Simulation summary

GGA-PBEsol gives Fe₄CoPdNi₂ (I4/mmm) a net magnetization of 1.7 μB per atom.